Computed values

When the (100) surface of Ni13Si3 (Im-3m) is calculated with DFT-r2SCAN, the surface energy γ is 2.5 J m⁻².

We ran r2SCAN+rVV10 on LiLaBi4O12 (P21/m) and found that its net magnetization is 0.0 Bohr magnetons per atom.

We ran r2SCAN+rVV10 on IrSbI (P$\bar{3}$m1) and found that its cell volume per atom is 27 Å3/atom.

When HoErOs2B4 (P21/m) is calculated with r2SCAN+rVV10 (remark: 4f moments left out), the net magnetization is 0.0 Bohr magnetons per atom.

We ran r2SCAN+rVV10 on BiGa$_{2}$Sb (I$\bar{4}$2d) (remark: 55% if the elements aren't told apart) and found that its proportion of the equilibrium particle surface occupied by the dominant facet type is 41 %.

When a (100)-oriented surface of RhMoSi$_{2}$ (P2$_{1}$) (slab: large) is calculated with DFT-r2SCAN, the H$_{2}$O adsorption energy (r2SCAN) is -0.55 eV, the NH$_{3}$ adsorption energy (r2SCAN) is -0.94 eV and the H$_{2}$O adsorption energy minus NH$_{3}$ adsorption energy with the r2SCAN meta-GGA functional is 0.39 eV.

We ran r2SCAN+rVV10 on Sn$_{2}$PdIr (P$\bar{3}$m1) and found that its net magnetization is 0.0 Bohr magnetons per atom.

When a (01$\bar{1}$5)-oriented surface of YbCN$_{2}$ (R$\bar{3}$m) is calculated with DFT-r2SCAN (remark: perhaps lowered by a distortion), the surface energy γ is 1.2 J m⁻².